Computed values

| Compound | System | Method | Remark | Result |
|---|---|---|---|---|
| free-standing monolayer 1T-PtSe$_2$ with one Pt vacancy and one adsorbed Sr atom | transition state for permeation through the layer | r2SCAN+rVV10 | - | h above the central plane of the sheet -2.24 angstrom; net atomic charge of Sr from Bader analysis 1.50 e; site-projected moment of Sr (Hirshfeld scheme) 0.00 μ_B; total magnetization 0.0 μ_B; minimum Sr–Pt distance 2.99 angstrom; minimum Sr–Se distance 3.04 angstrom |
| one Se atom on a free-standing h-BN sheet, one layer thick, with a Stone–Wales bond-rotation defect | landing site on approach from the lower side, the relaxed defect's two faces being inequivalent (one labelled upper) | r2SCAN+rVV10 | bonds of the sheet break open; the atom heals the defect | vertical height above the monolayer's mid-plane -2.16 angstrom; net atomic charge of Se from Bader analysis -0.74 e; local magnetic moment of Se (PAW sphere) 0.00 μ_B; shortest guest–sheet Se–B distance 1.99 angstrom; largest atomic shift in the 2D host lattice 0.84 angstrom; total spin moment M$_s$ 0.00 μ_B |
| free-standing 1H-WSe$_2$ monolayer with one top-face Se monovacancy and a single Ne atom on the sheet | at the penetration transition state | r2SCAN+rVV10 | bonds of the sheet break open; new bonds form within the sheet | vertical height above the monolayer's mid-plane -1.19 angstrom; in-plane offset d$_∥$ relative to the defect center 1.42 angstrom; net atomic charge of Ne from Bader analysis -0.10 e; shortest guest–sheet Ne–W distance 2.52 angstrom; shortest guest–sheet Ne–Se distance 2.44 angstrom; pore dilation, mean in-plane movement of the nearest W atoms away from the guest 1.64 angstrom |
| Sr single atom on a free-standing 1H-WS$_2$ monolayer with a single O-for-S substitution in the top S layer | adsorbed state for incidence from below | r2SCAN+rVV10 | this method missed its lab check | h above the central plane of the sheet -3.87 angstrom |
| Zr single atom + V_S(top) in free-standing 1T-ZrS$_2$ monolayer | transition state for permeation through the layer | r2SCAN+rVV10 | - | h above the central plane of the sheet -1.62 angstrom; net atomic charge of Zr from Bader analysis 1.52 e; minimum Zr–S distance 2.40 angstrom; shortest Zr-Zr distance 3.10 angstrom; sheet distortion energy (E$_{dist}$) 3.98 eV |
| Zr single atom on a free-standing 1H-MoTe$_2$ monolayer with a single O-for-Te substitution in the top Te layer | landing site when arriving from above | r2SCAN+rVV10 | this method missed its lab check | h above the central plane of the sheet 2.20 angstrom |
| one Ar atom on free-standing monolayer 1H-MoS2 with a vacancy of one Mo and three of its S neighbours (cut from the upper face) | in its physisorption well on the way out below | r2SCAN+rVV10 | the defect has reconstructed, with an atom moved to another site | vertical height above the monolayer's mid-plane -3.82 angstrom; in-plane offset d$_∥$ relative to the defect center 1.77 angstrom; net atomic charge of Ar from Bader analysis -0.01 e; shortest guest–sheet Ar–Mo distance 4.17 angstrom; shortest guest–sheet Ar–S distance 3.81 angstrom; largest atomic shift in the 2D host lattice 0.01 angstrom |
| single F atom on free-standing 1L h-BN with a 21.8° 5–7 tilt grain boundary and N–N bonds | final site on arrival from the upper side of the relaxed defect, whose faces are inequivalent | r2SCAN+rVV10 | - | vertical height above the monolayer's mid-plane 1.82 angstrom; net atomic charge of F from Bader analysis -0.85 e; local magnetic moment of F (PAW sphere) 0.03 μ_B; shortest guest–sheet F–B distance 1.43 angstrom; largest atomic shift in the 2D host lattice 0.62 angstrom; total spin moment M$_s$ 1 μ_B |
| Mg single atom on defective free-standing 1H-MoSe$_2$ monolayer with a four-atom vacancy (1 Mo + 3 neighbouring Se) cut from the upper side | adsorbed state for incidence from below | r2SCAN+rVV10 | this method missed its lab check | h above the central plane of the sheet -1.10 angstrom |
| one Nb atom on suspended single-layer h-BN with a 21.8° tilt GB made of 5-7 rings, N-N bonded | adsorbed state for incidence from below | r2SCAN+rVV10 | this method missed its lab check | h above the central plane of the sheet -2.47 angstrom |
| unsupported single-layer h-BN containing one N monovacancy (V_N) with a single H atom on it | through-sheet diffusion saddle point, relaxed defect differs above and below, one side chosen as upper | r2SCAN+rVV10 | - | vertical height above the monolayer's mid-plane -0.14 angstrom; net atomic charge of H from Bader analysis -0.66 e; local magnetic moment of H (PAW sphere) 0.00 μ_B; shortest guest–sheet H–B distance 1.11 angstrom; largest atomic shift in the 2D host lattice 0.55 angstrom; E$_{def}$(sheet) 1.16 eV |
| one Cd atom on free-standing monolayer h-BN with a Stone-Wales defect | at the transition state for passing through | r2SCAN+rVV10 | the atom heals the defect | h above the central plane of the sheet 0.36 angstrom; net atomic charge of Cd from Bader analysis 1.07 e; site-projected moment of Cd (Hirshfeld scheme) 0.00 μ_B; total magnetization 0.0 μ_B; minimum Cd–N distance 2.01 angstrom; minimum Cd–B distance 2.31 angstrom |
| Sr single atom on a free-standing 1H-MoS$_2$ monolayer with a single O-for-S substitution in the top S layer | landing site when arriving from above | r2SCAN+rVV10 | this method missed its lab check | h above the central plane of the sheet 3.12 angstrom |
| Pb single atom + V_S(top) in free-standing 1T-HfS$_2$ monolayer | landing site when arriving from above | r2SCAN+rVV10 | this method missed its lab check | h above the central plane of the sheet 2.55 angstrom |